Simulation summary

Al6W2Mo (C222, no. 21) was studied in LDA, where its average DOS within approximately ±0.2 eV of the Fermi level equals 0.700 states/eV per atom. Within HSEsol, Al4Cu2AgIr (P3m1, no. 156) (uniaxial [0001] strain of +1.6%) is found to have an average DOS within approximately ±0.2 eV of the Fermi level of 0.188 states/eV per atom. TiSiP (P4/nmm, no. 129) (uniaxial [110] strain of +1%) was studied in r2SCAN, where its average DOS within approximately ±0.2 eV of the Fermi level equals 0.336 states/eV per atom, its E_strained − E_unstrained equals 1.432 meV per atom and its σ_uniaxial (tensile > 0) equals 3.134 GPa. Within r2SCAN, Ta3Nb7 (C2/m) (-0.5% biaxial strain in the (010) plane) is found to have an average DOS within approximately ±0.2 eV of the Fermi level of 1.377 states/eV per atom, an E_strained − E_unstrained of 0.583 meV per atom and an average in-plane stress (tensile positive) of -1.055 GPa. AlWO4 (Cmmm, no. 65) (under uniaxial strain of +1.5% in the [010] direction, other dimensions fixed) was studied in r2SCAN, where its average DOS within approximately ±0.2 eV of the Fermi level equals 0.167 states/eV per atom, its E_strained − E_unstrained equals 3.071 meV per atom and its σ_uniaxial (tensile > 0) equals 6.445 GPa. MnFe3Se4 (P-42m) was studied in AM05, where its average DOS within approximately ±0.2 eV of the Fermi level equals 1.089 states/eV per atom, its spin polarization near the Fermi level equals -33.67 % and its largest on-site spin moment equals 2.272 μB. Cu5NiRu4 (P3m1, no. 156) was studied in HISS, where its average DOS within approximately ±0.2 eV of the Fermi level equals 0.603 states/eV per atom. AlNiRu2 (Fm-3m, no. 225) (+0.5% equibiaxial strain in (001)) was studied in revTPSS, where its average DOS within approximately ±0.2 eV of the Fermi level equals 1.134 states/eV per atom and its avg. Fermi velocity vF equals 2.714 10⁵ m/s. LuPt7 (Fm-3m) was studied in PBEsol (remark: doubtful), where its average DOS within approximately ±0.2 eV of the Fermi level equals 1.005 states/eV per atom. Na2LiF6 (P321, no. 150) was studied in r2SCAN (remark: doubtful: a missing or small moment may come from starting with too little spin, or none), where its average DOS within approximately ±0.2 eV of the Fermi level equals 1.752 states/eV per atom. HgPt2Sc (P4/mmm, no. 123) was studied in r2SCAN-L, where its average DOS within approximately ±0.2 eV of the Fermi level equals 0.502 states/eV per atom and its avg. Fermi velocity vF equals 5.036 10⁵ m/s. LuCo2Ga2 (I4/mmm) was studied in optB86b-vdW, where its average DOS within approximately ±0.2 eV of the Fermi level equals 0.536 states/eV per atom. Within LDA, Al3U (Pm-3m, no. 221) (under uniaxial strain of +2.25% in the [001] direction, other dimensions fixed) (remark: not the ground state) is found to have an average DOS within approximately ±0.2 eV of the Fermi level of 1.607 states/eV per atom, a spin polarization near the Fermi level of 40.76 % and a largest on-site spin moment of 1.686 μB. α-Pd3Nb was studied in WC, where its average DOS within approximately ±0.2 eV of the Fermi level equals 0.482 states/eV per atom and its avg. Fermi velocity vF equals 4.485 10⁵ m/s. Ti2HfC (Cmmm, no. 65) was studied in MS2, where its average DOS within approximately ±0.2 eV of the Fermi level equals 0.747 states/eV per atom and its avg. Fermi velocity vF equals 2.991 10⁵ m/s. Within r2SCAN, NiMnYGe2 (I-4m2, no. 119) is found to have an average DOS within approximately ±0.2 eV of the Fermi level of 0.409 states/eV per atom, a spin polarization near the Fermi level of -7.83 % and a largest on-site spin moment of 3.416 μB.